First-principles data

Crystal	Space group	Method	Enthalpy of formation [eV/atom]
Hf2IrAl3	P63/mmc, hexagonal	PBEsol	-0.70